Li₃Bi (space group P6₃/mmc), v_Bi⁰, 24-atom cell | PBEsol (remark: doubtful: the moment doesn't fit the electron count, so bands are partly filled on this k-mesh) | net spin magnetic moment per cell 0.778 μB | max. atomic spin moment ms 0.010 μB
MnRu3 (space group P63/mmc), neutral Ru-on-Mn antisite, 24-atom cell | PBEsol (remark: doubtful) | net spin magnetic moment per cell 0.017 μB | max. atomic spin moment ms 0.012 μB
NiBr2, S substituting for Br in a sheet, 1 in 24 | r²SCAN+rVV10 | net spin magnetic moment per cell 23 μB | max. atomic spin moment ms 1.531 μB
matlockite-type BaFCl (space group P4/nmm), Se_Cl, 1 in 8 | mBJ | net spin magnetic moment per cell 1 μB | max. atomic spin moment ms 0.612 μB
Cd₄ZnS₃Se₂ (space group Cm), P_S (site 1 of 3), 1 in 9 | vdW-DF (remark: doubtful) | net spin magnetic moment per cell 0.356 μB | max. atomic spin moment ms 0.107 μB
In₂MnFeO₆ (space group P6̄m2), Cl_O (next to 1 Fe and 3 In), 4.17% Cl | PBE (remark: not the ground state) | net spin magnetic moment per cell 33.96 μB | max. atomic spin moment ms 3.579 μB
CdSeO₃ (space group Pnma), N_O (1-fold site), 8.33% N | r²SCAN+D3(BJ) | net spin magnetic moment per cell 1 μB | max. atomic spin moment ms 0.527 μB
AlB₅N₆ (space group Cm), v_N⁰ (site 1 of 6), 36-atom cell | rVV10 | net spin magnetic moment per cell 1 μB | max. atomic spin moment ms 0.061 μB
Mg₄HfTiO₈ (space group P222₁), v_Mg⁰ (site 2 of 3), 28-atom cell | r2SCAN | net spin magnetic moment per cell 2 μB | max. atomic spin moment ms 0.503 μB
W₄S₃Se₃Te₂ (space group P3m1), Bi_Te (site 1 of 2), 1 in 6 | vdW-DF-cx (remark: doubtful: the moment doesn't fit the electron count, so bands are partly filled on this k-mesh) | net spin magnetic moment per cell 0.504 μB | max. atomic spin moment ms 0.113 μB
WMo3S4Te4 (space group P3m1), P substituting for S (site 3 of 4), 1 in 16 | LDA (remark: doubtful) | net spin magnetic moment per cell 0.130 μB | max. atomic spin moment ms 0.027 μB
InGa₂AlO₆ (space group R3), v_Ga⁰ (site 2 of 2), 40-atom cell | PBE | net spin magnetic moment per cell 3 μB | max. atomic spin moment ms 0.406 μB
YSc₃O₆ (space group R3), Sn_Sc (site 1 of 3), 1 in 12 | PBEsol (remark: doubtful) | net spin magnetic moment per cell 0.413 μB | max. atomic spin moment ms 0.132 μB
Cu2CdGeTe4 (space group C2), neutral Ge-on-Te antisite (site 2 of 2), under +0.75% of biaxial strain in the (110) plane, 32-atom cell | PBE (remark: doubtful) | net spin magnetic moment per cell 0.141 μB | max. atomic spin moment ms 0.018 μB
BaSrTi₂O₆ (space group P4mm), v_O⁰ (site 1 of 4), 30-atom cell | r2SCAN (remark: doubtful: the moment doesn't fit the electron count, so bands are partly filled on this k-mesh) | net spin magnetic moment per cell 1.707 μB | max. atomic spin moment ms 0.213 μB
N-phase NaNbO₃, Zn_Na, 25% Zn | PBE (remark: doubtful) | net spin magnetic moment per cell 0.090 μB | max. atomic spin moment ms 0.024 μB